- NiCuAl2 (P4/mmm), [001] axis strained uniaxially by +3%: DFT-PBE near-Fermi-level density of states (DOS, window half-width ≈ 0.2 eV) 0.236 states/eV per atom, mean magnitude of the group velocity on the Fermi surface 9.102 10⁵ m/s
- Na2Al2SiAs (P4mm): DFT-PBE (remark: doubtful) near-Fermi-level density of states (DOS, window half-width ≈ 0.2 eV) 0.289 states/eV per atom
- Mg2Pb2SeTe3 (Fmm2), lattice parameters set to Mg2Cd2SeTe3 values: DFT-PBEsol near-Fermi-level density of states (DOS, window half-width ≈ 0.2 eV) 0.082 states/eV per atom
- GeSi3C3Sn (P3m1), 4.5 GPa: optB86b-vdW near-Fermi-level density of states (DOS, window half-width ≈ 0.2 eV) 0.226 states/eV per atom
- SrPtZn (Ima2), biaxially strained by -1.6% in the (001) plane: DFT-PBE near-Fermi-level density of states (DOS, window half-width ≈ 0.2 eV) 0.446 states/eV per atom, energy relative to the unstrained structure 4.561 meV per atom, avg. in-plane stress (+ = tension) -1.851 GPa
- PtPd2NiSi4 (Pm), biaxially strained by -1.5% in the (001) plane: DFT-PBEsol near-Fermi-level density of states (DOS, window half-width ≈ 0.2 eV) 0.280 states/eV per atom, energy relative to the unstrained structure 5.751 meV per atom, avg. in-plane stress (+ = tension) -4.337 GPa
- PtCoO2 delafossite, [0001] axis strained uniaxially by +3%: DFT-r2SCAN (remark: doubtful) near-Fermi-level density of states (DOS, window half-width ≈ 0.2 eV) 0.188 states/eV per atom
- CdSb (P63mc): DFT-PBEsol near-Fermi-level density of states (DOS, window half-width ≈ 0.2 eV) 0.515 states/eV per atom, mean magnitude of the group velocity on the Fermi surface 7.125 10⁵ m/s
- Sr2ZrNbO6 (P4/mmm), at 16 GPa: rev-vdW-DF2 near-Fermi-level density of states (DOS, window half-width ≈ 0.2 eV) 0.197 states/eV per atom
- Ni3Ag3Sn2 (Pm), -0.8% uniaxial strain along [100]: DFT-PBEsol near-Fermi-level density of states (DOS, window half-width ≈ 0.2 eV) 0.479 states/eV per atom, energy relative to the unstrained structure 0.273 meV per atom, uniaxial stress (+ tensile, − compressive) -0.576 GPa
- In2AsSb (P-4m2): r2SCAN+rVV10 near-Fermi-level density of states (DOS, window half-width ≈ 0.2 eV) 0.397 states/eV per atom
- Hf2TiC3 (P-3m1): LDA (VWN) near-Fermi-level density of states (DOS, window half-width ≈ 0.2 eV) 0.152 states/eV per atom
- MnZnOTe (P3m1), biaxially strained by +2% in the (0001) plane: DFT-PBE near-Fermi-level density of states (DOS, window half-width ≈ 0.2 eV) 0.047 states/eV per atom, spin polarization around the Fermi energy 72.41 %, maximum site-projected spin moment 4.443 μ_B, energy relative to the unstrained structure 4.502 meV per atom, avg. in-plane stress (+ = tension) 1.865 GPa
- MgW (Cmmm), -3% biaxial strain in (010), no Poisson relaxation: DFT-r2SCAN near-Fermi-level density of states (DOS, window half-width ≈ 0.2 eV) 0.494 states/eV per atom
- MAX-phase Nb2CGe: rVV10 near-Fermi-level density of states (DOS, window half-width ≈ 0.2 eV) 0.364 states/eV per atom
- NiRu2Zn (P4/mmm): AM05 near-Fermi-level density of states (DOS, window half-width ≈ 0.2 eV) 1.270 states/eV per atom, mean magnitude of the group velocity on the Fermi surface 3.150 10⁵ m/s
- dihafnium sulfide (P63/mmc): SCAN near-Fermi-level density of states (DOS, window half-width ≈ 0.2 eV) 0.379 states/eV per atom
- AuAl (Cmmm): AM05 near-Fermi-level density of states (DOS, window half-width ≈ 0.2 eV) 0.216 states/eV per atom, mean magnitude of the group velocity on the Fermi surface 12.93 10⁵ m/s
- VPtSe4 (P2/m): PBE+D3(BJ) near-Fermi-level density of states (DOS, window half-width ≈ 0.2 eV) 0.501 states/eV per atom, spin polarization around the Fermi energy 60.10 %, maximum site-projected spin moment 1.339 μ_B
- α-titanium sesquioxide, biaxially strained by -1% in the (10-10) plane: GFN1-xTB (tight binding) near-Fermi-level density of states (DOS, window half-width ≈ 0.2 eV) 1.759 states/eV per atom, energy relative to the unstrained structure 0.780 meV per atom, avg. in-plane stress (+ = tension) -2.183 GPa
- TaSnSe4, sheet, in-plane εxx = εyy = +4.8%: DFT-r2SCAN near-Fermi-level density of states (DOS, window half-width ≈ 0.2 eV) 0.342 states/eV per atom, energy relative to the unstrained structure 42.53 meV per atom, average in-plane stress σ2D (+ tensile, − compressive) 3.079 N/m
- RuCo5 (Amm2), +3% biaxial strain in (100), no Poisson relaxation: DFT-PBE near-Fermi-level density of states (DOS, window half-width ≈ 0.2 eV) 1.124 states/eV per atom, spin polarization around the Fermi energy -20.11 %, maximum site-projected spin moment 1.724 μ_B
- ScFePd (Imma): revPBE near-Fermi-level density of states (DOS, window half-width ≈ 0.2 eV) 0.887 states/eV per atom, spin polarization around the Fermi energy -42.12 %, maximum site-projected spin moment 2.493 μ_B
- Fe4Pt (I4/mmm): DFT (LDA) near-Fermi-level density of states (DOS, window half-width ≈ 0.2 eV) 1.157 states/eV per atom, spin polarization around the Fermi energy -40.53 %, maximum site-projected spin moment 2.686 μ_B
- Zr2Ta2Si3Ge (Pm): r2SCAN+SOC near-Fermi-level density of states (DOS, window half-width ≈ 0.2 eV) 0.399 states/eV per atom
- ordered Ta0.5Nb0.5P (Pmm2), [010] axis strained uniaxially by +0.8%: DFT-PBEsol near-Fermi-level density of states (DOS, window half-width ≈ 0.2 eV) 0.184 states/eV per atom
- InS (Pm-3m): DFT-PBE near-Fermi-level density of states (DOS, window half-width ≈ 0.2 eV) 0.246 states/eV per atom, mean magnitude of the group velocity on the Fermi surface 10.81 10⁵ m/s
- BaPt5 (P6/mmm), +1.5% biaxial strain in the (0001) plane, other dimensions held: DFT-PBE near-Fermi-level density of states (DOS, window half-width ≈ 0.2 eV) 0.697 states/eV per atom, energy relative to the unstrained structure 7.496 meV per atom, avg. in-plane stress (+ = tension) 4.068 GPa
- LaGaAlSb3 (P3m1), on the lattice of InGaAlSb3: PBE+D3(BJ) (remark: doubtful) near-Fermi-level density of states (DOS, window half-width ≈ 0.2 eV) 0.029 states/eV per atom
- ordered Cd0.5Zn0.5O (R-3m): DFT (LDA) near-Fermi-level density of states (DOS, window half-width ≈ 0.2 eV) 0.013 states/eV per atom
- ordered Zr0.5Ti0.5Si (Pmn21), [010] axis strained uniaxially by -4.5%: DFT-r2SCAN (remark: doubtful: the average over energy may be far from the value at the Fermi level itself, and can even change the other way) near-Fermi-level density of states (DOS, window half-width ≈ 0.2 eV) 0.268 states/eV per atom
- CuInSe2 (R3m), -2.25% biaxial strain in the (10-10) plane: DFT-PBE near-Fermi-level density of states (DOS, window half-width ≈ 0.2 eV) 0.130 states/eV per atom, energy relative to the unstrained structure 6.667 meV per atom, avg. in-plane stress (+ = tension) -1.877 GPa